[transition-state theory on RPBE with r²SCAN+rVV10's prefactor] a single Pt adatom on Au(111) under 3% of biaxial compression (remark: not checked against measurements): surface-diffusion hop rate per path, lowest-barrier direction, 25 °C = 8.9e+10 s⁻¹
[transition-state theory on PBEsol with r²SCAN+rVV10's prefactor] lone nickel adatom on monolayer WS2 (remark: the same calculation in r2SCAN+rVV10 missed its lab check on barriers): surface-diffusion hop rate per path, lowest-barrier direction, 25 °C = 0.00021 s⁻¹, surface-diffusion hop rate per path, lowest-barrier direction, 100 °C = 0.42 s⁻¹, surface-diffusion hop rate per path, lowest-barrier direction, 250 °C = 2400 s⁻¹, surface-diffusion hop rate per path, lowest-barrier direction, 400 °C = 300000 s⁻¹
[transition-state theory on PBEsol with r²SCAN+rVV10's prefactor] a single W adatom on Ru(0001) with Cu in a quarter of its top layer (remark: not checked against measurements; the added element's arrangement is assumed): surface-diffusion hop rate per path, lowest-barrier direction, 25 °C = 2.9e-12 s⁻¹, surface-diffusion hop rate per path, lowest-barrier direction, 100 °C = 1.9e-07 s⁻¹, surface-diffusion hop rate per path, lowest-barrier direction, 250 °C = 0.059 s⁻¹, surface-diffusion hop rate per path, lowest-barrier direction, 400 °C = 66 s⁻¹
[transition-state theory on PBEsol with r²SCAN+rVV10's prefactor] In_1 on clean AlN(10-10) (remark: the same calculation in r2SCAN+rVV10 missed its lab check on barriers; only a scale, as the barrier is under 3 kT): surface-diffusion hop rate per path, lowest-barrier direction, 100 °C = 1.3e+11 s⁻¹, surface-diffusion hop rate per path, lowest-barrier direction, 250 °C = 2.7e+11 s⁻¹, surface-diffusion hop rate per path, lowest-barrier direction, 400 °C = 4e+11 s⁻¹
[transition-state theory on PBEsol with r²SCAN+rVV10's prefactor] Ge_1 on clean InP(110) (remark: the same calculation in r2SCAN+rVV10 missed its lab check on barriers): surface-diffusion hop rate per path, lowest-barrier direction, 25 °C = 12000 s⁻¹, surface-diffusion hop rate per path, lowest-barrier direction, 100 °C = 570000 s⁻¹, surface-diffusion hop rate per path, lowest-barrier direction, 250 °C = 4.8e+07 s⁻¹, surface-diffusion hop rate per path, lowest-barrier direction, 400 °C = 5.6e+08 s⁻¹
[transition-state theory on RPBE with r²SCAN+rVV10's prefactor] single Ag adatom on bare CoSi2(111), ending in a Si-Co-Si trilayer (remark: the same calculation in r2SCAN+rVV10 missed its lab check on barriers): surface-diffusion hop rate per path, lowest-barrier direction, 25 °C = 7.2e+06 s⁻¹, surface-diffusion hop rate per path, lowest-barrier direction, 100 °C = 1e+08 s⁻¹, surface-diffusion hop rate per path, lowest-barrier direction, 250 °C = 2.1e+09 s⁻¹, surface-diffusion hop rate per path, lowest-barrier direction, 400 °C = 1.1e+10 s⁻¹
[transition-state theory on r²SCAN+rVV10] single Sb atom adsorbed on monolayer 1T-PtSe2 (remark: this method missed its lab check on barriers; may depend on the cell and k-mesh; the prefactor is assumed, and may be tenfold off): surface-diffusion hop rate per path, lowest-barrier direction, 25 °C = 1.5 s⁻¹, surface-diffusion hop rate per path, lowest-barrier direction, 100 °C = 630 s⁻¹, surface-diffusion hop rate per path, lowest-barrier direction, 250 °C = 690000 s⁻¹, surface-diffusion hop rate per path, lowest-barrier direction, 400 °C = 3.6e+07 s⁻¹
[transition-state theory on RPBE with r²SCAN+rVV10's prefactor] isolated Mn adatom on Cu(111) under 3% biaxial tensile strain (remark: not checked against measurements; only a scale, as the barrier is under 3 kT): surface-diffusion hop rate per path, lowest-barrier direction, 25 °C = 5.4e+11 s⁻¹, surface-diffusion hop rate per path, lowest-barrier direction, 100 °C = 6.7e+11 s⁻¹, surface-diffusion hop rate per path, lowest-barrier direction, 250 °C = 8.6e+11 s⁻¹, surface-diffusion hop rate per path, lowest-barrier direction, 400 °C = 9.9e+11 s⁻¹
[transition-state theory on r²SCAN+rVV10 with PBEsol's prefactor] a single Ru adatom on two layers of pseudomorphic Ag on Pt(111) (remark: not checked against measurements; the slab's magnetism may be an artefact; the added element's arrangement is assumed; only a scale, as the barrier is under 3 kT): surface-diffusion hop rate per path, lowest-barrier direction, 25 °C = 6.2e+11 s⁻¹, surface-diffusion hop rate per path, lowest-barrier direction, 100 °C = 7.4e+11 s⁻¹, surface-diffusion hop rate per path, lowest-barrier direction, 250 °C = 9e+11 s⁻¹, surface-diffusion hop rate per path, lowest-barrier direction, 400 °C = 1e+12 s⁻¹
[transition-state theory on rev-vdW-DF2 with r²SCAN+rVV10's prefactor] isolated Na adatom on H-passivated Si(111) with one H per top-layer Si atom (remark: the same calculation in r2SCAN+rVV10 missed its lab check on barriers): surface-diffusion hop rate per path, lowest-barrier direction, 25 °C = 7.7e+09 s⁻¹, surface-diffusion hop rate per path, lowest-barrier direction, 100 °C = 2.5e+10 s⁻¹, surface-diffusion hop rate per path, lowest-barrier direction, 250 °C = 9.7e+10 s⁻¹
[transition-state theory on r²SCAN+rVV10] a single F adatom on monolayer 1T-SnS2 (remark: this method missed its lab check on barriers; the prefactor is assumed, and may be tenfold off): surface-diffusion hop rate per path, lowest-barrier direction, 25 °C = 36000 s⁻¹, surface-diffusion hop rate per path, lowest-barrier direction, 100 °C = 2.1e+06 s⁻¹, surface-diffusion hop rate per path, lowest-barrier direction, 250 °C = 2.2e+08 s⁻¹, surface-diffusion hop rate per path, lowest-barrier direction, 400 °C = 3.2e+09 s⁻¹
[transition-state theory on PBEsol with r²SCAN+rVV10's prefactor] single Ti adatom on Ta(110) with both in-plane lattice constants reduced by 3% (remark: not checked against measurements; functionals disagree on its spin): surface-diffusion hop rate per path, lowest-barrier direction, 25 °C = 1.9e+08 s⁻¹, surface-diffusion hop rate per path, lowest-barrier direction, 100 °C = 1.2e+09 s⁻¹, surface-diffusion hop rate per path, lowest-barrier direction, 250 °C = 9.7e+09 s⁻¹, surface-diffusion hop rate per path, lowest-barrier direction, 400 °C = 3.1e+10 s⁻¹
[transition-state theory on PBEsol with r²SCAN+rVV10's prefactor] single Pd atom adsorbed on the pristine β-Si3N4(0001) surface (remark: the same calculation in r2SCAN+rVV10 missed its lab check on barriers; the surface is metastable, as it has a lower form): surface-diffusion hop rate per path, lowest-barrier direction, 25 °C = 4.3e-26 s⁻¹, surface-diffusion hop rate per path, lowest-barrier direction, 100 °C = 2.1e-18 s⁻¹, surface-diffusion hop rate per path, lowest-barrier direction, 250 °C = 1.3e-09 s⁻¹, surface-diffusion hop rate per path, lowest-barrier direction, 400 °C = 9.1e-05 s⁻¹
[transition-state theory on RPBE with r²SCAN+rVV10's prefactor] single Au adatom on Ir(111) with both in-plane lattice constants reduced by 1.5% (remark: not checked against measurements): surface-diffusion hop rate per path, lowest-barrier direction, 25 °C = 9e+09 s⁻¹, surface-diffusion hop rate per path, lowest-barrier direction, 100 °C = 2.4e+10 s⁻¹
[transition-state theory on RPBE with r²SCAN+rVV10's prefactor] isolated Cu adatom on Al(111) with 25% W in the top layer (remark: not checked against measurements; the adatom is metastable, as it's lower once it enters or rearranges the surface; the added element's arrangement is assumed): surface-diffusion hop rate per path, lowest-barrier direction, 25 °C = 3.3e+06 s⁻¹, surface-diffusion hop rate per path, lowest-barrier direction, 100 °C = 4.7e+07 s⁻¹, surface-diffusion hop rate per path, lowest-barrier direction, 250 °C = 9.9e+08 s⁻¹, surface-diffusion hop rate per path, lowest-barrier direction, 400 °C = 5.3e+09 s⁻¹
[transition-state theory on r²SCAN+rVV10 with RPBE's prefactor] Os monomer on Ni(111) (remark: this method missed its lab check on barriers): surface-diffusion hop rate per path, lowest-barrier direction, 25 °C = 5.6e+10 s⁻¹
[transition-state theory on PBEsol with r²SCAN+rVV10's prefactor] P monomer on W(110) (remark: the same calculation in r2SCAN+rVV10 missed its lab check on barriers): surface-diffusion hop rate per path, lowest-barrier direction, 25 °C = 0.0038 s⁻¹, surface-diffusion hop rate per path, lowest-barrier direction, 100 °C = 4.0 s⁻¹, surface-diffusion hop rate per path, lowest-barrier direction, 250 °C = 11000 s⁻¹, surface-diffusion hop rate per path, lowest-barrier direction, 400 °C = 910000 s⁻¹
[transition-state theory on PBEsol with r²SCAN+rVV10's prefactor] Sb_1 on clean GaN(10-10) (remark: the same calculation in r2SCAN+rVV10 missed its lab check on barriers): surface-diffusion hop rate per path, lowest-barrier direction, 25 °C = 0.90 s⁻¹, surface-diffusion hop rate per path, lowest-barrier direction, 100 °C = 290 s⁻¹, surface-diffusion hop rate per path, lowest-barrier direction, 250 °C = 200000 s⁻¹, surface-diffusion hop rate per path, lowest-barrier direction, 400 °C = 7.8e+06 s⁻¹
[transition-state theory on r²SCAN+rVV10 with PBEsol's prefactor] a single Pb adatom on Hf(0001) (remark: this method missed its lab check on barriers; the slab's magnetism may be an artefact; only a scale, as the barrier is under 3 kT): surface-diffusion hop rate per path, lowest-barrier direction, 400 °C = 7.3e+10 s⁻¹
[transition-state theory on RPBE with r²SCAN+rVV10's prefactor] a single W adatom on Mo(110) with Pt in a quarter of its top layer (remark: not checked against measurements; the added element's arrangement is assumed): surface-diffusion hop rate per path, lowest-barrier direction, 25 °C = 2.5e-08 s⁻¹, surface-diffusion hop rate per path, lowest-barrier direction, 100 °C = 0.00025 s⁻¹, surface-diffusion hop rate per path, lowest-barrier direction, 250 °C = 9.3 s⁻¹, surface-diffusion hop rate per path, lowest-barrier direction, 400 °C = 3200 s⁻¹
[transition-state theory on r²SCAN+rVV10] Cu monomer on Ag(110) (remark: this method missed its lab check on barriers): surface-diffusion hop rate per path, lowest-barrier direction, 25 °C = 5.4e+07 s⁻¹, surface-diffusion hop rate per path, lowest-barrier direction, 100 °C = 4.6e+08 s⁻¹, surface-diffusion hop rate per path, lowest-barrier direction, 250 °C = 5.2e+09 s⁻¹, surface-diffusion hop rate per path, lowest-barrier direction, 400 °C = 2e+10 s⁻¹
[transition-state theory on r²SCAN+rVV10 with PBEsol's prefactor] single Ni adatom on Rh(111) with both in-plane lattice constants reduced by 1.5% (remark: not checked against measurements; functionals disagree on its spin; the slab's magnetism may be an artefact): surface-diffusion hop rate per path, lowest-barrier direction, 25 °C = 1.8e+09 s⁻¹, surface-diffusion hop rate per path, lowest-barrier direction, 100 °C = 7.7e+09 s⁻¹, surface-diffusion hop rate per path, lowest-barrier direction, 250 °C = 4e+10 s⁻¹, surface-diffusion hop rate per path, lowest-barrier direction, 400 °C = 1e+11 s⁻¹
[transition-state theory on r²SCAN+rVV10] single Zn adatom on α-quartz SiO2(0001) with 9.7 geminal silanols per nm² (remark: this method missed its lab check on barriers; the adatom is only metastable, as it can react with the surface; the prefactor is assumed, and may be tenfold off; only a scale, as the barrier is under 3 kT): surface-diffusion hop rate per path, lowest-barrier direction, 25 °C = 5.1e+11 s⁻¹, surface-diffusion hop rate per path, lowest-barrier direction, 100 °C = 1.1e+12 s⁻¹, surface-diffusion hop rate per path, lowest-barrier direction, 250 °C = 2.6e+12 s⁻¹, surface-diffusion hop rate per path, lowest-barrier direction, 400 °C = 4.7e+12 s⁻¹
[transition-state theory on PBEsol with r²SCAN+rVV10's prefactor] single Cu adatom on monolayer h-BN under 3% of biaxial tension (remark: the same calculation in r2SCAN+rVV10 missed its lab check on barriers): surface-diffusion hop rate per path, lowest-barrier direction, 25 °C = 1.1e+10 s⁻¹, surface-diffusion hop rate per path, lowest-barrier direction, 100 °C = 3e+10 s⁻¹
[transition-state theory on rev-vdW-DF2 with r²SCAN+rVV10's prefactor] a single Cr adatom on monolayer WSe2 (remark: the same calculation in r2SCAN+rVV10 missed its lab check on barriers; a closer site of lower spin may have been missed): surface-diffusion hop rate per path, lowest-barrier direction, 25 °C = 1.2e+10 s⁻¹, surface-diffusion hop rate per path, lowest-barrier direction, 100 °C = 3.8e+10 s⁻¹, surface-diffusion hop rate per path, lowest-barrier direction, 250 °C = 1.4e+11 s⁻¹
[transition-state theory on PBEsol with r²SCAN+rVV10's prefactor] Nb monomer on Os(0001) (remark: the same calculation in r2SCAN+rVV10 missed its lab check on barriers): surface-diffusion hop rate per path, lowest-barrier direction, 25 °C = 3100 s⁻¹, surface-diffusion hop rate per path, lowest-barrier direction, 100 °C = 190000 s⁻¹, surface-diffusion hop rate per path, lowest-barrier direction, 250 °C = 2.2e+07 s⁻¹, surface-diffusion hop rate per path, lowest-barrier direction, 400 °C = 3e+08 s⁻¹
[transition-state theory on rev-vdW-DF2] a single Cl adatom on bare RuO2(110) (remark: the same calculation in r2SCAN+rVV10 missed its lab check on barriers): surface-diffusion hop rate per path, lowest-barrier direction, 25 °C = 53000 s⁻¹, surface-diffusion hop rate per path, lowest-barrier direction, 100 °C = 1.9e+06 s⁻¹, surface-diffusion hop rate per path, lowest-barrier direction, 250 °C = 1.1e+08 s⁻¹, surface-diffusion hop rate per path, lowest-barrier direction, 400 °C = 1e+09 s⁻¹
[transition-state theory on r²SCAN+rVV10 with rev-vdW-DF2's prefactor] S adatom on bare TiN(111), Ti-terminated (remark: this method missed its lab check on barriers; the program warned about an electronic state; the slab's magnetism may be an artefact): surface-diffusion hop rate per path, lowest-barrier direction, 25 °C = 4e+07 s⁻¹, surface-diffusion hop rate per path, lowest-barrier direction, 100 °C = 3.6e+08 s⁻¹, surface-diffusion hop rate per path, lowest-barrier direction, 250 °C = 4.4e+09 s⁻¹, surface-diffusion hop rate per path, lowest-barrier direction, 400 °C = 1.8e+10 s⁻¹
[transition-state theory on RPBE with rev-vdW-DF2's prefactor] a single Au adatom on bare RuAl(110) (remark: the same calculation in r2SCAN+rVV10 missed its lab check on barriers): surface-diffusion hop rate per path, lowest-barrier direction, 25 °C = 3.3e+08 s⁻¹, surface-diffusion hop rate per path, lowest-barrier direction, 100 °C = 1.7e+09 s⁻¹, surface-diffusion hop rate per path, lowest-barrier direction, 250 °C = 1.1e+10 s⁻¹, surface-diffusion hop rate per path, lowest-barrier direction, 400 °C = 3e+10 s⁻¹
[transition-state theory on r²SCAN+rVV10 with PBEsol's prefactor] a single Mn adatom on V(110) (remark: this method missed its lab check on barriers; functionals disagree on its spin; the slab's magnetism may be an artefact): surface-diffusion hop rate per path, lowest-barrier direction, 25 °C = 5.3e+09 s⁻¹, surface-diffusion hop rate per path, lowest-barrier direction, 100 °C = 1.8e+10 s⁻¹, surface-diffusion hop rate per path, lowest-barrier direction, 250 °C = 7.3e+10 s⁻¹
[transition-state theory on rev-vdW-DF2 with r²SCAN+rVV10's prefactor] lone cobalt adatom on monolayer MoSe2 (remark: the same calculation in r2SCAN+rVV10 missed its lab check on barriers; assumes that the spin changes freely along the path): surface-diffusion hop rate per path, lowest-barrier direction, 25 °C = 3.4e-06 s⁻¹, surface-diffusion hop rate per path, lowest-barrier direction, 100 °C = 0.022 s⁻¹, surface-diffusion hop rate per path, lowest-barrier direction, 250 °C = 520 s⁻¹, surface-diffusion hop rate per path, lowest-barrier direction, 400 °C = 140000 s⁻¹
[transition-state theory on RPBE] In monomer on Fe(100) (remark: the same calculation in r2SCAN+rVV10 missed its lab check on barriers): surface-diffusion hop rate per path, lowest-barrier direction, 25 °C = 1.2e+07 s⁻¹, surface-diffusion hop rate per path, lowest-barrier direction, 100 °C = 1.4e+08 s⁻¹, surface-diffusion hop rate per path, lowest-barrier direction, 250 °C = 2.4e+09 s⁻¹, surface-diffusion hop rate per path, lowest-barrier direction, 400 °C = 1.1e+10 s⁻¹